DFT results

We ran r2SCAN+rVV10 on the band of the umbrella of CH3 bonded to C (mixed with the wag of CH2 bonded to C and N; 2 modes per cell) at the reacting site before the step (O)2Hf(NEtMe)2* + H2O → (O)2Hf(NEtMe)(OH)* + HNEtMe (earlier: Hf(NEtMe)4 binds at O-H and loses NEtMe as HNEtMe, then the grafted group loses NEtMe as HNEtMe to another O-H) on a-SiO₂ with 4.1 surface OH sites per nm² (1.5 nm² cell) (remark: such values missed their lab check in r2SCAN+rVV10; one small patch, and a learned potential made the glass) and found that its harmonic vibrational frequency (intensity-weighted average) is 1389 cm⁻¹. We ran GGA-PBEsol on the band of the bend of SiH bonded to three C (mixed with the Si-C stretch of C bonded to four Si; the highest in wavenumber of 3 such; one mode per cell) at the reacting site after the step SiH4(g) → SiH3* + H* (at two bonded surface atoms (bare Si and bare C)) on otherwise hydrogen-terminated 4H-SiC(112̄0) surface (1.1 nm² cell) (remark: the product may have lower forms) and found that its wave number (harmonic) is 867 cm⁻¹. When the band of the Al-O stretch of OH bonded to two Al and Hf (mixed with the Hf-O stretch of OH bonded to Hf; one mode per cell) at the reacting site after the step O-HfCl3* + H2O → O-HfCl2(OH)* + HCl (earlier: HfCl4 binds at O-H and loses Cl as HCl) on hydroxylated α-Al2O3(0001), with 15.3 bridging OH per nm² (1.4 nm² cell) is calculated with r2SCAN+rVV10 (remark: such values missed their lab check in r2SCAN+rVV10; the product may have lower forms; less sure, as it couples to atoms that were held), the wave number (harmonic) is 649 cm⁻¹. When a gain peak (mostly the antisymmetric stretch of H bonded to Ge and Si) in the infrared difference spectrum (after less before, reacting groups only, field normal to the surface, 20 cm-1 line width) of the step Ge2H6(g) → Ge2H5* + H* (at the two atoms of one dimer (bare Ge and bare Ge)) on pristine Si(001)(2×1) (2.4 nm² cell) is calculated with r2SCAN+rVV10 (remark: the product may have lower forms), the wave number (harmonic) is 1694 cm⁻¹. We ran PBEsol at r2SCAN's lattice on Si on As's site next to a vacancy of As in zinc-blende GaAs (F-43m) (charge +2, Cs symmetry, local vibrational mode: the highest of 3, mainly a stretch of Ga-Si) and found that its harmonic vibrational frequency (64-site supercell, single k-point) is 413 cm⁻¹. When the band of the symmetric Hf-Cl stretch of Cl bonded to Hf (one mode per cell) at the reacting site after the step O-H* + HfCl4 → O-HfCl3* + HCl on β-Si₃N₄(0001) with 6.0 OH/nm² and 6.0 NH/nm² (1.5 nm² cell) is calculated with GGA-PBEsol (remark: such values missed their lab check in r2SCAN+rVV10; the product may have lower forms; less sure, as it couples to atoms that were held), the wave number (harmonic) is 366 cm⁻¹. We ran PBEsol at r2SCAN's lattice on a Si–N defect pair (Si(La)–N(O)) in hexagonal La₂O₃ (charge -2, at a 6-fold site of O, C1 but nearly Cs symmetry, local vibrational mode: the 3rd highest of 3, mainly a stretch of O-Si) (remark: its lab check passed, but had no case like this) and found that its wave number within the harmonic approximation is 568 cm⁻¹. We ran HSE06 at r2SCAN's lattice on a vacancy–Al defect pair (V(Zn)–Al(Zn)) in Te1 Zn1 (F4̄3m) (charge -1, Cs symmetry, local vibrational mode: the 3rd highest of 3) and found that its harmonic vibrational frequency (64-site supercell, single k-point) is 296 cm⁻¹. When a C–Sn defect pair (Cᵢ–Sn(C)) in cubic diamond (C) (charge -2, Cs symmetry, local vibrational mode: the highest of 6 found about its light atoms, mainly a stretch of C-C) is calculated with PBEsol at r2SCAN's lattice (remark: the defect has a further local mode, which wasn't calculated), the wave number within the harmonic approximation is 1841 cm⁻¹. We ran r2SCAN+rVV10 on the band of the less bonded S-H stretch of hydrogen-bonded SH2 bonded to Zn (the higher in wavenumber of 2 such; one mode per cell) at the reacting site after the step S-H* + SiMe3(NMe2) → S-SiMe3* + HNMe2 on zinc-blende ZnS(110), with one H2S for each top Zn, a third of them split into SH and H (1.2 nm² cell) (remark: the product may have lower forms) and found that its wave number (harmonic) is 2500 cm⁻¹ and its ν̃_harm with H replaced by ²H is 1796 cm⁻¹. We ran r2SCAN+rVV10 on the band of the up-and-down vibration of H bonded to three Ru (one mode per cell) at the reacting site after the step Me* → CH2* + H* (earlier: Me is adsorbed alone) on Ru(0001) with no preadsorbed species (1.0 nm² cell) (remark: such values missed their lab check in r2SCAN+rVV10; the product may have lower forms) and found that its wave number (harmonic) is 1199 cm⁻¹ and its ν̃_harm with H replaced by ²H is 850 cm⁻¹. We ran r2SCAN+rVV10 on the band of the Mo-Cl stretch of Cl bonded to Mo (mixed with the skeletal bend at Hf bonded to N and six O; one mode per cell) at the reacting site after the step N-H* + MoO2Cl2 → N-MoO2Cl* + HCl on m-HfO₂(001), aminated, with bridging NH₂ and bridging OH densities of 3.8 and 3.8 per nm² respectively (1.1 nm² cell) (remark: such values missed their lab check in r2SCAN+rVV10; the product may have lower forms; less sure, as it couples to atoms that were held) and found that its wave number (harmonic) is 327 cm⁻¹ and its ν̃_harm with H replaced by ²H is 324 cm⁻¹. When interstitial H in BN (F-43m) (charge 0, C3v symmetry, local vibrational mode: the only one, mainly a stretch of N-H) is calculated with PBEsol at r2SCAN's lattice (remark: rough, as the stretch pulls hard on its neighbours), the harmonic vibrational frequency (96-site supercell, single k-point) is 2952 cm⁻¹. When the band of the bend of OH bonded to two Zn (mixed with the bend of OH bonded to Ga; the higher in wavenumber of 2 such; one mode per cell) at the reacting site after the step O-H* + O-ZnEt* → (O)2Zn* + C2H6 (earlier: ZnEt2 binds at O-H and loses Et as C2H6) on a-InGaZnO₄ with 6.9 surface OH sites per nm² (1.2 nm² cell) is calculated with r2SCAN+rVV10 (remark: such values missed their lab check in r2SCAN+rVV10; one small patch, and a learned potential made the glass; the product may have lower forms), the wave number (harmonic) is 901 cm⁻¹ and the ν̃_harm with H replaced by ²H is 666 cm⁻¹. When N on O's site next to interstitial Li in wurtzite ZnO (P63mc) (charge 0, Cs symmetry, local vibrational mode: the 2nd highest of 6) is calculated with PBEsol at r2SCAN's lattice (remark: its lab check passed, but had no case like this), the wave number within the harmonic approximation is 609 cm⁻¹. We ran PBEsol at r2SCAN's lattice on a P-on-In antisite defect (P(In)) in zincblende InP (charge 0, C3v symmetry, local vibrational mode: the 2nd highest of 6, mostly of atoms other than the defect's P, 2-fold degenerate, in a phonon gap) (remark: its lab check passed, but had no case like this) and found that its harmonic vibrational frequency (64-site supercell, single k-point) is 276 cm⁻¹.